Computed values

Task: estimate the PBE result for O substituting for N (next to 3 Al and 1 In) in ScIn3Al2N6 [P3m1] (1 in 24).
Answer: lattice constant a 3.417 Å, lattice parameter c 16.64 Å, average nearest-neighbor distance at the 4-coordinate dopant site 2.174 Å and volume change per atom 0.661 %